| Compound | Space group | System | Theory | Remark | Change in zinc 2p binding energy from its perfect-crystal value [eV] |
|---|---|---|---|---|---|
| InGaZnO<sub>4</sub> | P2/m | aluminum at the gallium position (AlGa), Ga and Zn ordered in rows, charge 0, atom: Zn with 5 O at 1.97 to 2.38 Å, 3.2 Å from the defect | HSE06 ΔSCF on r²SCAN geometries | such values missed their lab check, which had only other elements | 0.05 |